Computed values

Compound, Space group, Theory, Density of states within about 0.4 eV of the Fermi level [states/eV per atom]
triclinic Zr3Ge, "P1, #1", r²SCAN, 0.914